DFT results

| Crystal | Space group | System | Theory | Remark | Result |
|---|---|---|---|---|---|
| rutile TiO2 with 2 B for Ti and 1 O vacancy in 12 formula units | - | lowest arrangement found, stress-free, space group P1 | DD-PBE0 on r²SCAN+rVV10 geometries | not checked against measurements; the rutile cell is partly reconstructed; the rutile cell can't hold a distortion that may lower it | calculated band-gap energy 3.58 eV |
| clean TiN (100) facet | - | tricarbonyl(1,3-cyclohexadiene)ruthenium adsorbed on a full inhibitor layer of butylphosphonic acid (bound by BuPO3H2 → PC4H10O3* + ½ H2; 5.6 per nm²), less one molecule per cell,, lateral cell area: 1.78 nm² | r²SCAN+rVV10 | not checked against measurements | molecular adsorption energy (negative if bound) -0.59 eV |
| gas-phase dissociative ionization e⁻ + GeMe(OMe)2 → GeMe(OMe)⁺ + OCH3 + 2 e⁻ | - | - | PBE0-D3(BJ)//ωB97X-D3(BJ) | not checked against measurements | thermodynamic threshold (T = 0 K) 10.20 eV |
| amorphous indium gallium zinc oxide with an atomic ratio of In:Ga:Zn = 1:3:2 | - | Zn atom (bonded to 4 O; 3.43 Å from the defect) at interstitial H (charge -1; as H on metal; nearest metals Zn at 1.8 Å, In at 1.8 Å, Ga at 2.6 Å, Zn at 2.9 Å and Zn at 3.0 Å) | r²SCAN | such values missed their lab check; a learned potential made the glass; usually not the lowest form at this charge | C_Q (e²qQ/h) of ⁶⁷Zn 25.7 MHz; EFG asymmetry parameter η 0.74 |
| gas-phase dissociative electron attachment e⁻ + Ni(OH)(acac) → Ni(OH)⁻ + acac | - | acac: acetylacetonato | r²SCAN-D4//ωB97X-D3(BJ) | not checked against measurements; a ground state's spin is unsure | thermodynamic threshold (T = 0 K) 3.23 eV |
| bare Mo(110) | - | bis(cyclopentadienyl)dihydridomolybdenum adsorbed on a full inhibitor layer of acetylacetone (enol) (bound by Hacac → C5H7O2* + ½ H2; 3.3 per nm²), 1.54 nm² cell | r²SCAN+rVV10 | not checked against measurements | molecular adsorption energy (negative if bound) -0.61 eV |
| step in which adsorbed N₂H₄ and adsorbed Cl react to give adsorbed NH₂NH and adsorbed HCl on Rh(111) | - | - | harmonic transition-state theory on optB88-vdW//rev-vdW-DF2 | the same calculation in rev-vdW-DF2 missed its lab check on barriers | base-10 logarithm of the per-site forward rate constant in s⁻¹ at 200 °C and unit coverages -0.6; base-10 logarithm of the per-site forward rate constant in s⁻¹ at 300 °C and unit coverages 1.8; base-10 logarithm of the per-site forward rate constant in s⁻¹ at 400 °C and unit coverages 3.5; log10 of the reverse rate constant in s⁻¹ at 300 °C, per site at unit coverages 9.0 |
| Ge-Ge bond cleavage in GeH(OH)₂-GeH₃ (a cluster model of germanium) by OH⁻ in aqueous solution | - | extra explicit waters: 3, etchant: 1 M, mechanism: associative | ωB97M-V/SMD//B3LYP-D4 | this method missed its lab check; ωB97M-V's barriers for Ge and SiGe are far above those from measured etch rates | activation free energy at 25 °C (largest rise from the reactants or any earlier minimum) 74.9 kJ mol⁻¹; lg(k/s⁻¹) per bond from Eyring theory at 25 °C and c(etchant) = 1 mol/L -0.3; decimal logarithm of the second-order Eyring rate coefficient per bond in dm³ mol⁻¹ s⁻¹ at 25 °C and infinite dilution -0.3 |
| PtIn2 | Fm-3m | - | RPBE | not checked against measurements | square of the Drude plasma energy, (ħω_p)² 55.2 eV² |
| clean (001) surface of silicon with 2×1 periodicity | - | reaction SiH3CH3(g) → SiH2CH3* + H* (dissociative adsorption) at facing atoms of two dimer rows (bare Si and bare Si), 2.36 nm² slab cell | RPBE//r²SCAN+rVV10 | not checked against measurements | adsorption energy before reaction, E(adsorbed) − E(separated) 0.08 eV |
| amorphous phase of InGaZnO₄ (3 K/ps quench) | - | O atom (bonded to 2 In and 1 Zn; 2.39 Å from the defect) at interstitial H (charge -1; as H on metal; nearest metals Zn at 1.5 Å, Ga at 2.5 Å, Ga at 2.7 Å, In at 2.9 Å and Ga at 3.0 Å) | LAK on r²SCAN geometries | such values missed their lab check; a learned potential made the glass; usually not the lowest form at this charge; includes a lasting rearrangement of the glass | C_Q(¹⁷O) 5.76 MHz |
| clean ruthenium (0001) surface | - | trichloro(cyclopentadienyl)hafnium adsorbed on a full inhibitor layer of aniline (bound by aniline → C6H6N* + ½ H2; 1.9 per nm²), surface cell area 1.57 nm², p = 10 Pa | transition-state theory on optB88-vdW//r²SCAN+rVV10 | not checked against measurements; with estimated vibrations | log10(equilibrium coverage) of the molecularly adsorbed species at 250 °C, as a fraction of sites and with reactions neglected 0.0 |